DFT results

- AlPt₄Ge₃(100) slab in Cm: r²SCAN surface energy σ 0.96 J/m2
- tungsten hemiboride(211) slab in I4/mcm: r²SCAN surface energy σ 3.29 J/m2
- cubic Laves phase Pd₂Sr(331) slab in Fd3̄m: r²SCAN surface energy σ 1.07 J/m2
- YRh5 in P6/mmm, (30-31) surface: r²SCAN surface energy σ 1.95 J/m2
- Ag2In2SeS3 in C2, (20-1) surface: r2SCAN+rVV10 surface energy σ 0.53 J/m2
- Zr₂BaO₅(100) slab in Pnma: r²SCAN surface energy σ 0.85 J/m2
- Ga₂Ti₃N(211) slab in P4₁32: r²SCAN surface energy σ 2.04 J/m2
- HoGaO3 in Pnma, (100) surface: GGA-PBEsol surface energy σ 1.38 J/m2
- 27R-SiC in R3m, (10-11) surface: r2SCAN+rVV10 (remark: may be polar) surface energy σ 3.57 J/m2 [experiment: SiC (phase not stated): mean surface energy 2.8 J/m² (ceramic)]
- Hg₄SiSe₆(201) slab in Cc: r2SCAN+rVV10 surface energy σ 0.41 J/m2
- Mg2ZrIr3 in P-3m1, (10-10) surface: r²SCAN surface energy σ 2.19 J/m2
- dolomite-type MgSnB₂O₆(101̄7) slab: r2SCAN+rVV10 surface energy σ 1.34 J/m2
- WSrN₃(100) slab in P2₁/c: r²SCAN surface energy σ 1.32 J/m2
- Bi₂Ca₃Te₆(0001) slab in R3̄m: r²SCAN surface energy σ 0.04 J/m2
- RhSr(0001) slab in R3̄m: r²SCAN surface energy σ 0.23 J/m2
- Al₂MgSiN₄(110) slab in Pmn2₁: r2SCAN+rVV10 surface energy σ 2.33 J/m2
- V₃CS(130) slab in Cmcm: r²SCAN surface energy σ 1.12 J/m2
- Ga₅Rh₃Er₂(110) slab in Ibam: r²SCAN surface energy σ 1.49 J/m2
- BaMgSe₂O₆(001) slab in P2₁/c: r2SCAN+rVV10 surface energy σ 0.52 J/m2
- V₃Sc₂O₈(311̄) slab in C2/m: r²SCAN surface energy σ 1.19 J/m2
- KScS2 in R-3m, (10-11) surface: r²SCAN surface energy σ 0.55 J/m2
- Dy₃SiS₂(105) slab in Immm: r²SCAN surface energy σ 0.88 J/m2
- Rb3NbTe2Se2 in Pnma, (010) surface: r2SCAN+rVV10 surface energy σ 0.24 J/m2
- half-Heusler NiMgSb(111) slab, non-spin-polarized: r²SCAN surface energy σ 1.09 J/m2